Simulation summary

| formula | space group | method | ΔHf [eV per atom] |
|---|---|---|---|
| Cu₆Ni₅ | C2/m, #12 | r²SCAN | 0.05 |